DFT results

formula  space group  system  method  remark  result
Mn3Cu3Se8  R-3m  Fe substituting for Cu (4-fold site), 1 in 6  HSE06  -  total magnetization of the cell 23.04 μB; maximum spin magnetic moment on a single atom 3.871 μB
SiO2  C2/m  P substituting for Si (site 1 of 3), 1 in 12  PBEsol  -  total magnetization of the cell 1 μB; maximum spin magnetic moment on a single atom 0.121 μB
Al4PAs3  Pmn21  neutral As vacancy (site 3 of 3), 32-atom cell  PBEsol  doubtful  total magnetization of the cell 0.162 μB; maximum spin magnetic moment on a single atom 0.011 μB
Cl3CuFr  No. 15  neutral copper-site vacancy (V(Cu)), 30 atoms/cell  PBEsol+SOC  doubtful: the moment doesn't fit the electron count, so bands are partly filled on this k-mesh  total magnetization of the cell 3.199 μB; maximum spin magnetic moment on a single atom 0.463 μB; largest orbital moment magnitude on any atom 0.044 μB
CrK3O8  No. 121  neutral interstitial oxygen (O(i)), 24 atoms/cell  SCAN  -  total magnetization of the cell 2 μB; maximum spin magnetic moment on a single atom 1.242 μB
Ge2SiN4  I41/amd  Ga substituting for Ge, 1 in 8  r2SCAN  doubtful: the moment doesn't fit the electron count, so bands are partly filled on this k-mesh  total magnetization of the cell 0.518 μB; maximum spin magnetic moment on a single atom 0.064 μB
trirutile-type F6GeLi2  -  substitutional platinum impurity at the lithium site (Pt(Li)), 1 of 8 replaced  r2SCAN  -  total magnetization of the cell 1 μB; maximum spin magnetic moment on a single atom 0.744 μB
HInO2  No. 198  substitutional lead impurity at the indium site (Pb(In)), 1 of 8 replaced  GAM  doubtful: the moment doesn't fit the electron count, so bands are partly filled on this k-mesh  total magnetization of the cell 0.531 μB; maximum spin magnetic moment on a single atom 0.133 μB
O4SbSc  No. 109  neutral scandium-site vacancy (V(Sc)), 24 atoms/cell  vdW-DF-cx  -  total magnetization of the cell 2.985 μB; maximum spin magnetic moment on a single atom 0.744 μB
PbSb2O6-type MnO6Sb2  -  substitutional bismuth impurity at the antimony site (Bi(Sb)), 25% Bi-doped  r2SCAN  -  total magnetization of the cell 10 μB; maximum spin magnetic moment on a single atom 4.444 μB
chalcopyrite CdGeP2  No. 122  substitutional vanadium impurity at the cadmium site, 10% V-doped  PBEsol  -  total magnetization of the cell 3 μB; maximum spin magnetic moment on a single atom 1.976 μB
NiRh3  No. 221  substitutional silver impurity at the nickel site (Ag(Ni)), 1 of 8 replaced  HSE12s  doubtful  total magnetization of the cell 40.05 μB
Fe3Ge  No. 221  substitutional ruthenium impurity at the iron site (Ru(Fe)), 1 of 24 replaced  OFR2  doubtful  total magnetization of the cell 54.07 μB
C2ClCsN2Ni  No. 139  neutral cesium-site vacancy (V(Cs)), 28 atoms/cell  TM  -  total magnetization of the cell 3 μB; maximum spin magnetic moment on a single atom 1.475 μB
MnGeO3  C2/c  Bi substituting for Ge, 1 in 8  PBEsol  not the ground state  total magnetization of the cell 39 μB; maximum spin magnetic moment on a single atom 4.228 μB
NiAs-type SeTi  -  substitutional chromium impurity at the titanium site (Cr(Ti)), 1 of 18 replaced  r2SCAN  doubtful  total magnetization of the cell 0.951 μB
ordered Sc0.375In0.375Ga0.25N  No. 10  neutral indium-site vacancy (V(In)) (site 2 of 2), 32 atoms/cell  N12-SX  doubtful  total magnetization of the cell 1 μB
B-O5Ta2  -  substitutional gallium impurity at the tantalum site (Ga(Ta)), 25% Ga-doped  LDA  -  total magnetization of the cell 2 μB; maximum spin magnetic moment on a single atom 0.668 μB
K2Se4SnTh  No. 10  neutral antisite thorium on the potassium sublattice (Th(K)) (site 2 of 2), 32 atoms/cell  r²SCAN+rVV10  doubtful  total magnetization of the cell 0.166 μB; maximum spin magnetic moment on a single atom 0.039 μB
AgHfS4Y  No. 74  neutral yttrium-site vacancy (V(Y)), 28 atoms/cell  r2SCAN  doubtful: the moment doesn't fit the electron count, so bands are partly filled on this k-mesh  total magnetization of the cell 0.556 μB; maximum spin magnetic moment on a single atom 0.079 μB
α-O2Te  -  substitutional tungsten impurity at the tellurium site (W(Te)), 1 of 8 replaced  SCAN+rVV10  -  total magnetization of the cell 2 μB; maximum spin magnetic moment on a single atom 1.428 μB
rock-salt InN  Fm-3m  neutral Co interstitial, 32-atom cell  N12  doubtful: the moment doesn't fit the electron count, so bands are partly filled on this k-mesh  total magnetization of the cell 1.2 μB; maximum spin magnetic moment on a single atom 0.744 μB
M'-type LuO4Ta  -  substitutional cerium impurity at the lutetium site (Ce(Lu)), 1 of 4 replaced  PBEsol  -  total magnetization of the cell 1 μB; maximum spin magnetic moment on a single atom 0.810 μB
MoO5V  No. 85  substitutional gold impurity at the molybdenum site (Au(Mo)), 1 of 4 replaced  HSE06  -  total magnetization of the cell 1 μB; maximum spin magnetic moment on a single atom 0.595 μB